Computed values

B1 tantalum monocarbide, Mn_Ta, 1 in 16 by PBEsol -> cell length a 4.428 Å, average distance from the impurity site to the 6 nearest atoms 2.170 Å, change in average atomic volume -1.016 %
ordered Cd0.5Zn0.5S0.5Se0.5 in #25, N_S, 1 in 8 by PBEsol (remark: doubtful) -> energy of substitution 3.1 eV
ordered GaSe0.5S0.5 in #186, free-standing 2D crystal, 2 layers by PBE (remark: doubtful) -> ionisation energy 6.0 eV
Sc3InGa2N6 in #8, V_N^{×} (site 2 of 6), 24-atom cell, from the pure elements by r2SCAN+SOC (remark: doubtful: it includes the strain energy of another functional's geometry) -> formation enthalpy 2.5 eV